r2SCAN+U gives Mg$_{9}$MnO$_{10}$ (space group Cmmm) a bulk modulus of 165 GPa.
r²SCAN gives Ti$_{6}$AlSnO (space group Pmn2$_{1}$) a bulk modulus of 129 GPa.
r2SCAN+rVV10 gives Y$_{2}$Ni$_{12}$P$_{7}$ (space group P$\bar{6}$) a bulk modulus of 191 GPa.
r²SCAN predicts that RaAcS2 (space group I41/amd) has a bulk modulus of 58 GPa.